OH-terminated α-cristobalite SiO2(101) with 4.9 single Si-OH groups per nm², band of the Si-O stretch of OH bonded to Si (mixed with the motion of the slab's own bonds; the lower in wavenumber of 2 such; 2 modes per cell) at the reacting site after the step O-H* + Si(nPr)(OMe)3 → O-Si(nPr)(OMe)2* + MeOH, in-plane cell area of 1.6 nm² by rev-vdW-DF2 (remark: the product may have lower forms) → bond length averaged over the stretching bonds 1.644 angstrom